Simulation summary

* chain-C6(ad) → CCCC(ad) + C2(ad) on molybdenum (110), chain-C6: a chain of bare carbon atoms: optB88-vdW//rev-vdW-DF2 (remark: the same calculation in rev-vdW-DF2 missed its lab check) energy barrier for the surface reaction from the adsorbed initial state 0.62 eV
* the reaction Al(CH3CH(CH2)CH3)3I* → Al(CH3CH(CH2)CH3)3* + I* on Al-terminated γ-TiAl(110): optB88-vdW//rev-vdW-DF2 (remark: the same calculation in rev-vdW-DF2 missed its lab check) energy barrier for the surface reaction from the adsorbed initial state 0.21 eV
* the reaction Si2H6* → SiH3SiH2* + H* on Si-terminated C54-TiSi2(111) precovered with 10.3 Cl per nm², 1.36 nm² cell: optB88-vdW//rev-vdW-DF2 (remark: the same calculation in rev-vdW-DF2 missed its lab check on clean surfaces' barriers; the surface itself rearranges; the layer rearranges into a lower form than its reference; an adsorbed state may be short-lived; it may split as it lands; the layer has a lower arrangement that the search missed; the barrier may be too high, as the path starts above the reactants' lowest state; counts from the reactant's rearranged layer; the top may be too high, as its layer is in a higher form than the reactant's; may include a further rebuilding of the surface) energy barrier for the surface reaction from the adsorbed initial state 1.65 eV
* the reaction CH2C(O)CHC(CH2)O* → CH2C(CH)O* + CH2CO* on Ru(10-15): RPBE//rev-vdW-DF2 energy barrier for the surface reaction from the adsorbed initial state 1.16 eV